Calculated properties

- Al2 Ge2 Y1 [#164]: GGA-PBE mean density of states in a window of roughly ±0.4 eV centred on EF 0.299 states/eV per atom
- CuPt-ordered GaAlAs2: GGA-PBE directional harmonic mean hole mass ⟨1/mh*⟩⁻¹ 0.149 m0